Calculated properties

Within r2SCAN+rVV10, the etch step Cl2(g) → Cl (held as an anion, near the surface but with no covalent bond to it) + Cl (on a further Si and a further Si), with the surface's Si-Si parted (the first reaction of Cl2 near the Si-Si back bond of (*Si)SiCl3; once the site has reacted with 2 Cl2) on mono-Cl-terminated Si(100)-(2×1) (one Cl bonded to each dimer atom) (1.18 nm² cell) (remark: includes the strain of a crowded layer) is found to have a change in zero-point energy from the adsorbed state to the transition state of 0.01 eV, a zero-point vibrational energy correction to the TS energy, with separated reactants as the zero of energy of 0.02 eV, a ZPE correction to E$_{ads}$ before reaction of 0.01 eV and a difference in zero-point vibrational energy between the product and the separated reactants of 0.03 eV.
Within r2SCAN+rVV10, the etch step (*O)2SiF2 + HF(g) + HF(g) → (*O)SiF3 + *OH + HF(g) (HF breaking the Si-O back bond, with a second HF as the proton's relay) on OH-covered SiO$_2$ (0001) surface (α-quartz model) with 9.7 silanediol-type hydroxyls per nm², counted as OH (1.44 nm² cell) (remark: the saddle covers only a later part of the step) is found to have a change in zero-point energy from the adsorbed state to the transition state of 0.00 eV and a zero-point vibrational energy correction to the TS energy, with separated reactants as the zero of energy of 0.17 eV.
The reaction GeH2(g) + Cl* → GeH2Cl* (insertion in a surface bond) at a surface Ge atom next to Ge on Cl-passivated Si(001)-(2×1) (2.36 nm² cell) was studied in r2SCAN+rVV10, where its ΔE$_{ZPE}$ of the intrinsic activation barrier (adsorbed state → TS) equals -0.01 eV, its ZPE correction to the apparent activation barrier, measured from the separated reactants equals 0.10 eV, its ZPE(adsorbed state before reaction) − ZPE(separated reactants) equals 0.11 eV and its zero-point vibrational contribution to the energy of reaction, with the separated reactants as the zero of energy and the product as the final state equals 0.16 eV.